First-principles data

Within transition-state theory on rev-vdW-DF2//r2SCAN+rVV10, the reaction MoO2Br* + H2 → MoHOBr(OH)* on a-HfO2 (6.7 OH/nm²) bearing O-MoO2Br* from O-H* + MoO2Br2 → O-MoO2Br* + HBr (10 Pa gas pressure, 1.19 nm² cell) (remark: not checked against measurements; one patch of a glass that a learned potential made; with estimated vibrations) is found to have a log k (base 10, k in s⁻¹) for the surface reaction from the adsorbed state at 250 °C of -3.5.